First-principles data

Hf3Ni2Si3 (Cmcm), r2SCAN structure, axes a < b < c by HSE -> Fermi velocity averaged over the Fermi surface 5.20 ×10⁵ m/s
hexagonal SnAgY (P6_3mc), crystal structure from r2SCAN by LAK -> Fermi velocity averaged over the Fermi surface 5.54 ×10⁵ m/s